## Y6In3O2 (I4/mmm)
MACE-MPA-0 (machine-learned potential) results
B0: 57 GPa

## SrPtCu4 (P-6m2)
PET-OMat-S (machine-learned potential) results
B0: 98 GPa